First-principles data

Task: estimate the r2SCAN+rVV10 result for Te$_{2}$S$_{3}$O$_{13}$ (C2).
Answer: energy of formation -1.20 eV/atom